Calculated properties

| formula | space group | system | theory | ionisation energy [eV] |
|---|---|---|---|---|
| SnCdNa2Se4 | C2/m | (010) face, d_slab = 4.0 Å | DFT-PBEsol | 5.62 |
| AlB2P2As | P3m1 | (11-20) face, d_slab = 8.7 Å | PBE+D3(BJ) | 5.13 |